Task: estimate the r2SCAN result for an In atom (bonded to 5 O at 2.05 to 2.23 Å) in amorphous indium zinc oxide with an atomic In:Zn ratio of 2:1 (defect-free, quenched sample 7) (remark: such values missed their lab check, which had only other elements; a learned potential made the glass).
Answer: quadrupole coupling constant C_Q of ¹¹⁵In -152 MHz and η (EFG) 0.44

Task: estimate the r2SCAN result for an In atom (bonded to 4 O and 1 H; to 4 O without the defect; 2.08 Å from the defect) at interstitial H (charge -1; as H on metal; nearest metals In at 2.0 Å, In at 2.1 Å, In at 2.1 Å, In at 2.4 Å and In at 4.0 Å) in amorphous In-Ga oxide (In:Ga = 3:1) (remark: such values missed their lab check, which had only other elements; a learned potential made the glass; usually not the lowest form at this charge).
Answer: quadrupole coupling constant C_Q of ¹¹⁵In 172 MHz and η (EFG) 0.33

Task: estimate the r2SCAN result for an In atom (bonded to 5 O; 3.81 Å from the defect) at interstitial H (charge +1; as a hydroxyl; nearest metals In at 2.6 Å, Ga at 2.6 Å, In at 2.7 Å, In at 2.8 Å and In at 3.5 Å) in amorphous In-Ga oxide (In:Ga = 2:1) (remark: such values missed their lab check, which had only other elements; a learned potential made the glass).
Answer: quadrupole coupling constant C_Q of ¹¹⁵In -336 MHz and η (EFG) 0.87

Task: estimate the HSE06 on r2SCAN geometries result for an In atom (bonded to 6 O at 2.12 to 2.29 Å) in amorphous multicomponent oxide with In, Ga and Zn cations in a mole ratio of 3:1:1 (defect-free, quenched sample 5) (remark: such values missed their lab check, which had only other elements; a learned potential made the glass).
Answer: quadrupole coupling constant C_Q of ¹¹⁵In -142 MHz